Simulation summary

[r2SCAN meta-GGA] In3GaTe4, sheet (remark: doubtful): EA = 4.0 eV
[DFT (PBEsol)] CdTe, (10-10) film, t ≈ 12 Å, outermost Te atoms replaced with S: EA = 4.5 eV
[RPBE] GeSi5 [I-4m2], (100) surface, 7.8 Å film, hydrogen-capped: EA = 3.4 eV
[r2SCAN meta-GGA] α-PbO [P4/nmm], sheet, thickness of 2 layers: EA = 2.1 eV
[DFT (PBE)] (1 0 0)-oriented rutile GeO2 surface [P42/mnm], 8.9 Å thick layer: EA = 6.1 eV
[revPBE] (11-20)-oriented HgZnSeTe surface [R3m], 6.5 Å thick layer: EA = 3.8 eV
[LDA+SOC] WSSe [P-3m1], sheet, thickness of 2 layers: EA = 4.6 eV
[SCAN] LiBiSeTe [Pmn21], (100) surface, 6.7 Å film: EA = 4.4 eV
[DFT (PBEsol)] (11-20)-oriented TlVC2 surface [R3m], 7.0 Å thick layer: EA = 3.6 eV
[HSE06@PBE] (1 1 0)-oriented NaLiSe surface [F-43m], 9.2 Å thick layer (remark: doubtful: the cells may differ in a second way, such as a distortion that only some of them made, so their differences needn't come from the stated change): EA = 1.9 eV
[DFT (PBE)] (1 0 0)-oriented InGaN2 surface [Pmn21], 6.8 Å thick layer: EA = 4.6 eV
[r2SCAN meta-GGA] (0 1 0)-oriented Pb5S3Se2 surface [Immm], 12.2 Å thick layer: EA = 3.1 eV
[HSE06 hybrid DFT] rock-salt LiCl [Fm-3m], (001) surface, 7.7 Å film: EA = 1.1 eV
[optB88-vdW] ZnTiSb2 [R3m], sheet, 1-layer-thick film (remark: doubtful): EA = 4.4 eV
[PBE0@PBE] SiGe [Ama2], (010) surface, 5.5 Å film, hydrogen-capped: EA = 2.7 eV
[WC] (11-20)-oriented GaAlNP surface [P3m1], 6.9 Å thick layer: EA = 3.7 eV
[RPBE] (0 0 1)-oriented rocksalt LiI surface, 8.9 Å thick layer: EA = 1.3 eV [experimental value: LiI (Fm-3m): electron affinity = 1.4 eV]
[DFT (PBE)] CsCl, (110) film, t ≈ 14 Å, outermost Cl atoms replaced with Br: EA = 1.2 eV
[DFT (PBE)] (11-20)-oriented GaAl3PAs3 surface [R3m], 10.0 Å thick layer: EA = 4.4 eV
[HSE06 hybrid DFT] hexagonal GeSb2Te4 [R-3m], sheet, 1 layer: EA = 4.0 eV
[RPBE] (11-20)-oriented ZnSiN2 surface [R-3m], 7.1 Å thick layer: EA = 3.7 eV
[DFT-LDA] (1 0 0)-oriented polar orthorhombic HfO2 surface [Pca21], 5.2 Å thick layer (remark: doubtful: a label or description may not fit the structure that was computed): EA = 3.7 eV [experimental value: HfO2 (phase not stated): electron affinity = 2.7 eV]
[vdW-DF-cx] GeBi2Te4 [R-3m], sheet, thickness of 2 layers: EA = 4.2 eV
[DFT (PBE)] WMo3O12 [Amm2], sheet, thickness of 2 layers (remark: doubtful): EA = 8.0 eV
[DFT (PBE)] (11-20)-oriented MgSnSSe surface [R3m], 5.9 Å thick layer: EA = 3.3 eV
[DFT (PBEsol)] quartz (SiO2) [P3221], (0001) facet, 9.2 Å thick layer: EA = 4.9 eV [experimental value: SiO2 (amorphous): electron affinity = 0.9 eV (298 K)]
[RPBE] Bi3SbSe3Te3, sheet (remark: doubtful): EA = 4.7 eV
[PW91] BiSbSeTe2, sheet (remark: doubtful): EA = 4.9 eV
[DFT (PBEsol)] (10-10)-oriented ZrHfC2 surface [R-3m], 3.8 Å thick layer: EA = 3.3 eV
[WC] (0 0 1)-oriented tetragonal γ-LiAlO2 surface, 7.9 Å thick layer: EA = 2.6 eV
[DFT (PBEsol)] HfPt2S6 [P-31m], sheet, 2 layers: EA = 4.7 eV
[HSE06@PBE] K2ClBr [R-3m], (10-10) surface, 7.6 Å film: EA = 2.2 eV